At the a thermal average over PBEsol's bands (fitted to HSE06's) level, chalcopyrite CuAlS₂ (carriers: electrons) shows a HSE06 conductivity effective mass of electrons of 0.364 mₑ. According to r²SCAN, AlN (space group Pnnm) has a rigidity modulus of 126 GPa and an elastic modulus of 314 GPa. In experiments on AlN (P63mc), the shear modulus is 137 GPa (ceramic, 298 K, hot-pressed). In experiments on AlN (hexagonal, P63mc), the Young's modulus is 345 GPa. At the r²SCAN level, LuMgNi₂ (space group Fm-3m, #225) shows an enthalpy of formation of -0.25 eV atom⁻¹. At the r2SCAN+rVV10 level, YAB (YAl3(BO3)4) (space group R32) shows a total magnetic moment per atom of 0.00 μ_B/atom. According to optB86b-vdW, PbS (space group P4/ncc, #130) has a total magnetic moment per atom of 0.00 μ_B/atom. At the r2SCAN+rVV10 level, HgIn₂Se₄ (space group P-42m, #111) shows a rigidity modulus of 16 GPa and an elastic modulus of 43 GPa. At the r²SCAN level, Pd₂Ag₃Zn (space group P4/mmm, #123) shows an enthalpy of formation of -0.26 eV atom⁻¹. At the r2SCAN+rVV10 level, CdBi₆ (space group R-3, #148) shows an enthalpy of formation of 0.07 eV atom⁻¹. At the r2SCAN+U level, Na₂CuTiO₄ (space group C2/c, #15) shows a maximum atomic magnetic moment μ_max of 0.68 Bohr magnetons, a magnetization of 0.00 T and a FM stabilisation energy against the most favourable competing order of -7 meV per magnetic atom. According to r²SCAN, NdYO₂(O₂) (space group Cm, #8) (temperature: 300) has a r2SCAN BTE lattice thermal conductivity along c at 300 K of 8.71 W/m-K. At the r2SCAN+rVV10 level, CdSb₂ (space group P2₁/c, #14) shows a highest principal lattice thermal conductivity (LTC) at 300 K from an r2SCAN phonon BTE calculation of 3.22 W/m-K. According to r2SCAN with independent particles and HSE06's gap, at long wavelengths, SiF₂ (space group Cmcm, #63) has a static birefringence Δn (IPA) of 0.534 and a zero-frequency IPA refractive index n(0) of 1.62. According to r2SCAN+rVV10, PdPtS₃ (space group P-1, #2) has a calculated energy band gap of 0.00 eV. According to r2SCAN+rVV10, PtTe5 (space group C2/m) has a spectral width of the hyperbolic region of 0.00 eV, a metric chroma (C*) of 8, a CIE 1976 lightness (L*) of 90, an a* (+ red, − green) of -2, a CIELAB b* of 8 and a smallest principal value of ħω_p of 2.72 eV. According to r²SCAN, V2Os7C (space group P-3m1) has a rigidity modulus of 228 GPa and an elastic modulus of 570 GPa. According to r²SCAN, the (100) surface plane of LiGaGeO₄ (space group P4₁22, #91) has a surface energy γ of 1.49 J/m^2.